DFT results

r²SCAN+rVV10 run on AgNiPS4 in Pnma finished: maximum on-site magnetic moment = 1.34 μ_B, magnetization = 0.00 T, energy change from FM to the most stable non-FM ordering = -115 meV per magnetic atom
r²SCAN+rVV10 run on VCu2Bi in P-3 finished: total magnetic moment per atom = 0.00 μB/atom
DFT (r2SCAN) run on SrLa₃SbSe₄ in C2/c, No. 15 finished: cell volume per atom = 29.1 Å3/atom
r²SCAN+DMFT at 600 K with a fixed double counting, paramagnetic run on NiIr₃Sb₁₂ in R3̄, No. 148, double counting: fixed, bands: r2scan, kelvin: 600 finished: DMFT-calculated electronic gap of the paramagnet = 0.0 eV, DMFT mass enhancement 1/Z = 1.08, largest persistent on-site moment along one axis in the paramagnetic DMFT solution = 0.10 μ_B, largest instantaneous local magnetic moment along one axis from DMFT = 0.99 μ_B
DFT (r2SCAN) run on Ti₂V₂C₇S₈ in P3, No. 143 finished: calculated energy gap = 0.00 eV
DFT (r2SCAN) run on W2ReOs2C in P-6m2 finished: cell volume per atom = 13.3 Å3/atom
DFT (r2SCAN) run on Mg2BeO3 in P61 finished: cell volume per atom = 9.7 Å3/atom
r²SCAN+rVV10 run on PrZrCl₇ in P1̄, No. 2 finished: E_form = -2.41 eV atom⁻¹
DFT (r2SCAN) run on ZrVGe₂ in P3̄m1, No. 164 finished: maximum on-site magnetic moment = 1.42 μ_B, magnetization = 0.00 T, magnitude of the spin polarization at the Fermi level = 0.00 %, energy change from FM to the most stable non-FM ordering = -18 meV per magnetic atom
r²SCANh run on Ag₂ScInTe₄ in I4̄, No. 82 finished: E_form = -0.63 eV atom⁻¹
DFT (r2SCAN) run on Al3VO7 in R3m finished: total magnetic moment per atom = 0.00 μB/atom
DFT (r2SCAN) run on Cu₄Si₃ in I4̄m2, No. 119 finished: E_form = 0.00 eV atom⁻¹
DFT (r2SCAN) run on Nb2Mn4Al3C3 in Cmcm finished: total magnetic moment per atom = 0.00 μB/atom
DFT (r2SCAN) run on GeS2 in Fd-3m finished: electronic contribution to the dielectric constant from r2SCAN = 8.05
hybrid DFT (HSE06) run on MnTiO₃ in R3c, No. 161 finished: HSE06 mean altermagnetic band splitting = 0.020 eV
DFT (r2SCAN) run on ZnScNb₂N₅ in Cm, No. 8 finished: formation energy ΔEcp relative to the most competing phases = 114 meV atom⁻¹, cohesion energy = 5.79 eV atom⁻¹